DFT results

Crystal	Symmetry	Case	Theory	Remark	Log10 of the solubility in N atoms per host atom (100 °C)	Log10 of the solubility in N atoms per host atom (400 °C)	Log10 of the solubility in N atoms per host atom (800 °C)
Hf	P63/mmc	interstitial N, under 1 bar each of NH3 and H2, if no compound forms	RPBE on rescaled r2SCAN geometries	the same calculation in r2SCAN missed its lab check on heats of solution; beyond the dilute limit, so only a formal value	40.6	23.1	15.1
aluminum (Al)	Fm-3m	interstitial N, P_NH3 = P_H2 = 1 bar, solid solution only, compounds not considered	r2SCAN+rVV10 on rescaled r2SCAN geometries	the same calculation in r2SCAN missed its lab check on heats of solution; beyond the dilute limit, so only a formal value	4.7	3.2	2.8
rhodium silicide (RhSi)	Pnma	interstitial N, p(N2) = 1 bar, compound formation neglected	r2SCAN	not checked against measurements	-32.9	-20.4	-14.6